First-principles data

BaMgLaBiO<sub>5</sub> in Imm2 by HSE06 (remark: doubtful: the cell and its end members may not have kept one structure) => energy relative to the composition-weighted average of BaMgLa<sub>2</sub>O<sub>5</sub> and BaMgBi<sub>2</sub>O<sub>5</sub> in their Immm forms -8.763 meV atom⁻¹
Ag2ZnSnS3Te in P1, Cl substituting for Te, 1 in 5 by r2SCAN+rVV10 => calculated largest energy gap near the Fermi level 0.599 eV, calculated energy separation between the highest filled and lowest empty states 0.027 eV
MgHf<sub>2</sub>O<sub>5</sub> in Cmcm by PBEsol => calculated lowest direct bandgap 4.819 eV
HgZn<sub>2</sub>Te<sub>3</sub> in Pm, neutral Te self-interstitial (Te<sub>i</sub>), 24-atom cell by r2SCAN => calculated largest energy gap near the Fermi level 0.758 eV, calculated energy separation between the highest filled and lowest empty states 0.758 eV
Ba<sub>2</sub>MnB<sub>2</sub>O<sub>6</sub> in C2/m by HSE06 (remark: not the ground state) => formation energy from the elements -2.7 eV/atom
HfTiSi4 in F222 by r2SCAN => mean density of states in a window of roughly ±0.4 eV centred on E<sub>F</sub> 0.327 states/eV per atom
Sn<sub>4</sub>As<sub>3</sub>S in Cmmm by vdW-DF2 (remark: doubtful: the cell's symmetry or starting geometry may have kept it from a lower structure) => mean density of states in a window of roughly ±0.4 eV centred on E<sub>F</sub> 0.427 states/eV per atom
Cu<sub>2</sub>ZnSnS<sub>4</sub> in P-42c, In incorporated on the Sn sublattice (In<sub>Sn</sub>), 1 in 4 by PET-MAD-S 1.6+D3(BJ) (machine-learned potential) => substitutional energy -0.6 eV